Within GGA-PBE, 2H-SiC (P63mc) is found to have a relative energy E_rel (reference: R3m structure) of 3.40 meV per atom.
Within GGA-PBEsol, SiSn (F-43m) (remark: doubtful: it includes the strain energy of another functional's geometry) is found to have a relative energy E_rel (reference: R3m structure) of -50.54 meV per atom.
Within PBE+D3(BJ), MgCdTe2 (P-4m2) is found to have a relative energy E_rel (reference: R3m structure) of 0.80 meV per atom.
bismuth arsenide (No. 186) was studied in r2SCAN+D3(BJ) (remark: doubtful: it includes the strain energy of another functional's geometry), where its relative energy E_rel (reference: R3m structure) equals 178.4 meV per atom.
sphalerite (zinc monosulfide) was studied in GGA-PBE, where its relative energy E_rel (reference: R3m structure) equals -0.94 meV per atom.
lead(II) titanate (No. 38) was studied in r²SCAN (remark: doubtful: it includes the strain energy of another functional's geometry), where its relative energy E_rel (reference: R3m structure) equals -0.55 meV per atom.
Within LDA, ZnCdS2 (No. 156) (remark: doubtful: it includes the strain energy of another functional's geometry) is found to have a relative energy E_rel (reference: R3m structure) of 1.52 meV per atom.
ilmenite CdSnO3 (R-3) was studied in MACE-MPA-0 (machine-learned potential), where its relative energy E_rel (reference: R3m structure) equals -233.0 meV per atom.